## pyridine adsorbed on Ge(100)-(2×1), with one Cl on each dimer atom, coverage 0.78 × 10¹⁴ cm⁻², molecular state
rev-vdW-DF2//r²SCAN+rVV10 results
remark: not checked against measurements; a bond of the surface opens
adsorption energy E_ads (negative = exothermic): -0.53 eV

## Zn-doped GaN (P63mc, 1.39% of Ga sites substituted, 6.1×10²⁰ cm⁻³), neutral dopants on a regular lattice, r2SCAN cell of the dopant-free crystal, SOC off
r²SCAN results
remark: the same calculation in HSE06 missed its lab check
calculated doping-induced band gap change between the host-like band edges: -0.061 eV

## single Cu adatom on α-cristobalite SiO2(101) with 4.9 NH2 per nm², not reacted with the substrate
GGA-PBEsol results
remark: the same calculation in r2SCAN+rVV10 missed its lab check; the surface is metastable, as it has a lower form
binding energy relative to the free atom (positive = bound): 1.05 eV

## cubic Al3Sc (space group Pm-3m), sulfur at an interstitial site
PBEsol + defect scattering theory results
remark: not checked against measurements; a host atom left its site as it relaxed
residual resistivity increase per at.% of defects, dilute limit: 22.3 μΩ cm per at.%